Calculated properties

Formula	Space group	Case	Theory	Result
RbTlTe3	Cm	-	r2SCAN+rVV10	D_calc 6.12 g/cc; atomisation energy per atom 2.68 eV atom⁻¹
CaZnSb2	P4/nmm, tetragonal	wavelength: 633, thickness: 10	PBEsol, for the best-conducting or the mean polarisation	lowest plasmon excitation energy (polarization-averaged or polarized along the best-conducting direction) 14.44 eV
SrCd2In2	I4/mmm, tetragonal	wavelength: 300, thickness: 10	PBEsol, for the best-conducting or the mean polarisation	lowest plasmon excitation energy (polarization-averaged or polarized along the best-conducting direction) 9.65 eV
NiPd4GaAs	P4/mmm	-	DFT (r2SCAN)	net magnetization 0.00 μB/atom
Zn2SeIBr	Imm2, orthorhombic	-	HSE06+D3	heat of formation -0.82 eV atom⁻¹
NaGeIO6	P312, trigonal	-	DFT (r2SCAN)	heat of formation -1.13 eV atom⁻¹
YRhP	P6_3/mmc, hexagonal	-	DFT (r2SCAN)	D_calc 6.65 g/cc; decomposition energy (negative if stable) 37 meV atom⁻¹; atomisation energy per atom 5.69 eV atom⁻¹; density of states at the Fermi level 0.56 per eV per atom
PtGeSe	Pca2_1, orthorhombic	-	hybrid DFT (HSE06)	calculated band gap 0.92 eV